Simulation summary

1. zinc-blende Ge$_{0.5}$Si$_{0.5}$, Gd atom occupying a Si lattice site: hybrid DFT (HSE06) (remark: not converged with the cell's size; a charge may not be stable; not checked against measurements; 4f levels left out) trap level E$_{t}$ − E$_{v}$ (0/+) 0.34 eV, trap depth E$_{c}$ − E$_{t}$ (0/+) 0.75 eV, trap level E$_{t}$ − E$_{v}$ (−/0) 0.42 eV, trap depth E$_{c}$ − E$_{t}$ (−/0) 0.68 eV
2. monoclinic HfO2 [P21/c], vanadium (V, which isn't a vacancy) on Hf's site, in its lowest form at each charge: DFT (r2SCAN) (remark: not checked against measurements) trap level E$_{t}$ − E$_{v}$ (0/+) 1.33 eV, pressure coefficient of ε(+1/0) − E$_{V}$ 3 meV/GPa, pressure coefficient of the (+1/0) transition level relative to the conduction band, as depth below the CBM 2 meV/GPa
3. ZrO$_{2}$ [P4$_{2}$/nmc], Se atom occupying an O lattice site: hybrid DFT (HSE06) (remark: the carriers may be the host's own; the host's gap may be too narrow) trap level E$_{t}$ − E$_{v}$ (2−/0) 5.23 eV, trap depth E$_{c}$ − E$_{t}$ (2−/0) 0.50 eV
4. cubic diamond (C), Ag interstitial: r2SCAN with HSE06 band edges (remark: a lower state may be missing; not converged with the cell's size; less sure for a partly filled d or f shell; the host's gap may be too narrow) trap level E$_{t}$ − E$_{v}$ (0/+) 2.15 eV, trap depth E$_{c}$ − E$_{t}$ (0/+) 3.15 eV, trap level E$_{t}$ − E$_{v}$ (−/0) 3.62 eV, trap depth E$_{c}$ − E$_{t}$ (−/0) 1.68 eV
5. 1T-ZrSe$_{2}$ (monolayer, free-standing), defect: Se adatom: r2SCAN+rVV10+SOC (remark: one charge is never the lowest in HSE06 (negative U); such values missed their lab check) trap level E$_{t}$ − E$_{v}$ (−/0) 1.21 eV, trap depth E$_{c}$ − E$_{t}$ (−/0) -0.52 eV, vacuum-referenced (0/-1) charge transition level -4.62 eV, trap level E$_{t}$ − E$_{v}$ (2−/−) 0.51 eV, trap depth E$_{c}$ − E$_{t}$ (2−/−) 0.18 eV, vacuum-referenced (-1/-2) charge transition level -5.32 eV
6. InAs, N interstitial: hybrid DFT (HSE06) (remark: a lower state may be missing; spin-orbit coupling matters here, and is left out; this method missed its lab check) trap level E$_{t}$ − E$_{v}$ (0/+) 0.27 eV, trap depth E$_{c}$ − E$_{t}$ (0/+) 0.16 eV
7. InGaZnO$_{4}$ [P2/m], complex of a Si atom occupying a Ga lattice site and a Zn-on-Ga antisite, cation-ordered phase, lowest-total-energy configuration at each defect charge: DD-r2SCAN (remark: not checked against measurements) trap level E$_{t}$ − E$_{v}$ (0/+) 0.89 eV, pressure coefficient of ε(+1/0) − E$_{V}$ -20 meV/GPa, pressure coefficient of the (+1/0) transition level relative to the conduction band, as depth below the CBM 43 meV/GPa
8. tetragonal BaTiO$_{3}$, P interstitial: r2SCAN with HSE06 band edges (remark: the perfect host is probably unstable at 0 K; a lower state may be missing; a charge may not be stable; the host's gap is unsure) trap level E$_{t}$ − E$_{v}$ (−/3+) 3.27 eV, trap depth E$_{c}$ − E$_{t}$ (−/3+) 0.04 eV
9. 1T-ZrS$_{2}$ (monolayer, free-standing), defect: Bi adatom: r2SCAN+rVV10+SOC (remark: such values missed their lab check) trap level E$_{t}$ − E$_{v}$ (−/0) 1.82 eV, trap depth E$_{c}$ − E$_{t}$ (−/0) -0.33 eV, vacuum-referenced (0/-1) charge transition level -4.94 eV
10. alpha-CaF$_{2}$, H interstitial: hybrid DFT (HSE06) (remark: the host's gap may be too narrow) trap level E$_{t}$ − E$_{v}$ (−/+) 6.06 eV, trap depth E$_{c}$ − E$_{t}$ (−/+) 3.38 eV
11. substitutional N at the O site in a-InGaZnO with In:Ga:Zn = 10:1:1, site: O, original coordination: 4 In (2.09, 2.15, 2.26, 2.42 Å): hybrid DFT (HSE06) (remark: a learned potential made the glass; not checked against measurements, and a related check on crystals missed; one site in one model; includes a lasting rearrangement of the glass) trap level E$_{t}$ − E$_{v}$ (−/+) 1.64 eV
12. β-Si3N4 [P63/m], O on N's site next to a vacancy of N, in its lowest form at each charge: hybrid DFT (HSE06) (remark: its two charges lie on unlike sites or axes; not checked against measurements) trap level E$_{t}$ − E$_{v}$ (−/0) 4.15 eV, pressure coefficient of ε(0/-1) − E$_{V}$ 5 meV/GPa, pressure coefficient of the (0/-1) transition level relative to the conduction band, as depth below the CBM 9 meV/GPa
13. θ-Al2O3 [C2/m], Mg on Al's site next to interstitial H, in its lowest form at each charge: DFT (r2SCAN) (remark: the pair may not be bound; not checked against measurements) trap level E$_{t}$ − E$_{v}$ (2−/0) 4.08 eV, pressure coefficient of ε(0/-2) − E$_{V}$ 15 meV/GPa, pressure coefficient of the (0/-2) transition level relative to the conduction band, as depth below the CBM 30 meV/GPa
14. cuprite (Cu$_{2}$O), Ca atom occupying a Cu lattice site: r2SCAN with HSE06 band edges + a hydrogenic model with r2SCAN's band mass (remark: spin-orbit coupling matters here, and is left out; this method missed its lab check) trap level E$_{t}$ − E$_{v}$ (0/+) 1.88 eV, trap depth E$_{c}$ − E$_{t}$ (0/+) 0.15 eV
15. Ga_Se defect in a free-standing GaSe monolayer: hybrid DFT (HSE06) (remark: such values missed their lab check) trap level E$_{t}$ − E$_{v}$ (0/+) 0.64 eV, trap depth E$_{c}$ − E$_{t}$ (0/+) 2.21 eV, vacuum-referenced (+1/0) charge transition level -5.67 eV, trap level E$_{t}$ − E$_{v}$ (−/0) 1.49 eV, trap depth E$_{c}$ − E$_{t}$ (−/0) 1.35 eV, vacuum-referenced (0/-1) charge transition level -4.82 eV
16. N_Si defect in a free-standing MoSi$_{2}$N$_{4}$ monolayer: rev-vdW-DF2 (remark: such values missed their lab check) trap level E$_{t}$ − E$_{v}$ (0/+) -0.78 eV, trap depth E$_{c}$ − E$_{t}$ (0/+) 2.55 eV, vacuum-referenced (+1/0) charge transition level -6.36 eV, trap level E$_{t}$ − E$_{v}$ (−/0) 0.79 eV, trap depth E$_{c}$ − E$_{t}$ (−/0) 0.97 eV, vacuum-referenced (0/-1) charge transition level -4.79 eV
17. 4H-SiC, Se atom occupying a C lattice site, lowest-energy configuration for each charge state: hybrid DFT (HSE06) (remark: its two charges lie on unlike sites or axes; not checked against measurements) trap level E$_{t}$ − E$_{v}$ (+/2+) 2.47 eV, pressure coefficient of ε(+2/+1) − E$_{V}$ 5 meV/GPa, pressure coefficient of the (+2/+1) transition level relative to the conduction band, as depth below the CBM -3 meV/GPa
18. substitutional Ta at the Mo site in a freestanding 2H-MoS$_{2}$ monolayer under a tensile biaxial strain of 4%: hybrid DFT (HSE06) (remark: such values missed their lab check) trap level E$_{t}$ − E$_{v}$ (−/0) 0.53 eV, trap depth E$_{c}$ − E$_{t}$ (−/0) 0.75 eV, vacuum-referenced (0/-1) charge transition level -5.62 eV
19. amorphous Ga$_{2}$O$_{3}$ with one added Mo atom, averaged over the lowest-energy site in each cell: DFT (r2SCAN) (remark: not checked against measurements; a learned potential made the glass; charge or spin leaves the guest in some cells; a charge between them is left out, as it didn't stay on the guest) trap level E$_{t}$ − E$_{v}$ (0/3+) 2.34 eV
20. paratellurite (TeO$_{2}$), As atom occupying an O lattice site: hybrid DFT (HSE06) (remark: the host's gap may be too narrow; not checked against measurements) trap level E$_{t}$ − E$_{v}$ (+/3+) 2.19 eV, trap depth E$_{c}$ − E$_{t}$ (+/3+) 2.02 eV, trap level E$_{t}$ − E$_{v}$ (−/+) 2.24 eV, trap depth E$_{c}$ − E$_{t}$ (−/+) 1.97 eV
21. O-site N dopant in a-Ga$_{2}$O$_{3}$, on a threefold-coordinated O site with Ga neighbors at 1.86, 1.86 and 1.91 Å in the pristine host: hybrid DFT (HSE06) (remark: a learned potential made the glass; not checked against measurements, and a related check on crystals missed; one site in one model; includes a lasting rearrangement of the glass) trap level E$_{t}$ − E$_{v}$ (−/+) 2.49 eV
22. 2H-WS$_{2}$, Ru interstitial: r2SCAN+rVV10 with HSE06 band edges (remark: a lower state may be missing; less sure for a partly filled d or f shell; a charge may not be stable) trap level E$_{t}$ − E$_{v}$ (+/2+) 0.21 eV, trap depth E$_{c}$ − E$_{t}$ (+/2+) 1.37 eV, trap level E$_{t}$ − E$_{v}$ (0/+) 0.42 eV, trap depth E$_{c}$ − E$_{t}$ (0/+) 1.16 eV, trap level E$_{t}$ − E$_{v}$ (2−/−) 1.28 eV, trap depth E$_{c}$ − E$_{t}$ (2−/−) 0.30 eV
23. h-BN [P6$_{3}$/mmc], Br atom occupying a N lattice site: r2SCAN+rVV10 with HSE06 band edges (remark: the host's gap may be too narrow) trap level E$_{t}$ − E$_{v}$ (0/+) 2.16 eV, trap depth E$_{c}$ − E$_{t}$ (0/+) 3.36 eV, trap level E$_{t}$ − E$_{v}$ (2−/0) 4.83 eV, trap depth E$_{c}$ − E$_{t}$ (2−/0) 0.69 eV
24. alpha-quartz SiO2 [P3221], As on Si's site next to F on O's site, in its lowest form at each charge: DD-r2SCAN (remark: the pair may not be bound; not checked against measurements) trap level E$_{t}$ − E$_{v}$ (0/2+) 3.50 eV, pressure coefficient of ε(+2/0) − E$_{V}$ 136 meV/GPa, pressure coefficient of the (+2/0) transition level relative to the conduction band, as depth below the CBM -7 meV/GPa
25. Si2N2O [Cmc21], interstitial H, net spin 1 μB at charge 0 and 0 μB at charge -1: HISS (remark: one charge is never the lowest (negative U); this method missed its lab check) trap level E$_{t}$ − E$_{v}$ (−/0) 3.86 eV, trap depth E$_{c}$ − E$_{t}$ (−/0) 3.57 eV
26. diamond-cubic Ge [Fd-3m], vacancy of Ge next to interstitial F, net spin 1 μB at charge 0 and 2 μB at charge -1: DD-r2SCAN (remark: the spin is unsure) trap level E$_{t}$ − E$_{v}$ (−/0) 0.25 eV, trap depth E$_{c}$ − E$_{t}$ (−/0) 0.45 eV
27. Si$_{2}$CN$_{4}$ [Aea2], P atom occupying a Si lattice site: DD-RSH-CAM (remark: this method missed its lab check) trap level E$_{t}$ − E$_{v}$ (−/+) 4.85 eV, trap depth E$_{c}$ − E$_{t}$ (−/+) 2.62 eV
28. Si, Sn-vacancy complex, overall spin moment 1 μB when the defect charge is -1, 0 μB when it is -2: DD-r2SCAN (remark: it has rearranged away from the named sites) trap level E$_{t}$ − E$_{v}$ (2−/−) 0.95 eV, trap depth E$_{c}$ − E$_{t}$ (2−/−) 0.20 eV
29. wurtzite InN [P63mc], Ce on In's site: r2SCAN with HSE06 band edges + a hydrogenic model with r2SCAN's band mass (remark: an unsure finite-size correction; less sure for a partly filled d or f shell; this method missed its lab check) trap level E$_{t}$ − E$_{v}$ (0/+) 0.67 eV, trap depth E$_{c}$ − E$_{t}$ (0/+) 0.01 eV
30. isolated sodium adatom on an unsupported 2H-WSe$_{2}$ monolayer: rev-vdW-DF2 (remark: depends on the cell's size; such values missed their lab check) trap level E$_{t}$ − E$_{v}$ (0/+) 1.11 eV, trap depth E$_{c}$ − E$_{t}$ (0/+) 0.49 eV, vacuum-referenced (+1/0) charge transition level -4.21 eV, trap level E$_{t}$ − E$_{v}$ (−/0) 1.92 eV, trap depth E$_{c}$ − E$_{t}$ (−/0) -0.32 eV, vacuum-referenced (0/-1) charge transition level -3.40 eV
31. wurtzite CdSe, Si interstitial: G0W0@r2SCAN + r2SCAN+rVV10 relaxation energies (remark: a lower state may be missing; spin-orbit coupling matters here, and is left out; not converged with the cell's size; not checked against measurements) trap level E$_{t}$ − E$_{v}$ (0/2+) 1.58 eV
32. interstitial oxygen in amorphous indium gallium zinc oxide (In:Ga:Zn = 1:4:1), at a site where it rests at charge 0 as a peroxide ion, with O bonded to Ga at 1.84 Å, Zn at 2.04 Å, and O bonded to In at 2.22 Å, Ga at 2.28 Å: DFT (r2SCAN) (remark: a learned potential made the glass; not checked against measurements, and a related check on crystals missed; one site in one model; includes a lasting rearrangement of the glass) trap level E$_{t}$ − E$_{v}$ (2−/0) 0.16 eV